Computed values

We ran r2SCAN + Landauer transport on Mn_Si at the Σ3 (112)[1-10] STGB in fluorite-type CoSi₂ (with 2.89 solute atoms per square nanometre) (remark: this method missed its lab check on pure metals' clean boundaries; what a magnetic solute adds depends strongly on the functional; may not be converged) and found that its RA_doped − RA_clean is 0.31 fΩ m², its specific resistance is 2.02 fΩ m², its mean electron reflectance is 62.1 % and its G/A (Landauer) is 0.3076 ×10¹⁵ S/m².

When the N-doped Σ5 (001) twist grain boundary of fcc Rh (interstitial site, solute coverage 2.77 atoms/nm²) is calculated with PBEsol + Landauer transport (remark: the same calculation in r2SCAN missed its lab check on pure metals' clean boundaries; may not be converged), the RA_doped − RA_clean is 0 fΩ m² and the specific resistance is 0.421 fΩ m².